{"compound": "amorphous SiO2 with 1.4 free OH per nm²", "system": "etch step (*O)SiF3 + HF(g) → *OH + SiF4(g) (HF breaking the last Si-O back bond, with a neighbouring group of the surface as the proton's relay; once the site has reacted with 2 HF), at the Si that starts bonded to F at 1.56, F at 1.57, F at 1.58 and O at 1.59 Å, whose 1.59 Å bond breaks, 1.45 nm² cell", "method": "HSE06-D3(BJ)//r2SCAN+rVV10 with a CCSD(T) cluster correction", "remark": "not checked against measurements; one patch of a glass that a learned potential made; one site of one small amorphous model; the surface is metastable, as it has a lower form", "binding energy of the reactant to the surface (negative if bound) [eV]": -0.40, "reaction energy ΔE_r (free reactants → free products) [eV]": 0.06, "reaction energy before product desorption (relative to isolated reactants) [eV]": -0.23, "E_des of the gaseous product [eV]": 0.29}
{"compound": "otherwise H-covered Si(001)-2×1", "system": "reaction Si2H6(g) → SiH3* + SiH3* (dissociative adsorption) at neighbouring atoms of two dimers in one row (bare Si and bare Si), 2.36 nm² cell", "method": "r2SCAN+rVV10", "remark": "not checked against measurements", "binding energy before reaction (negative if bound) [eV]": -0.38, "product energy referenced to the separated reactants [eV]": -2.74}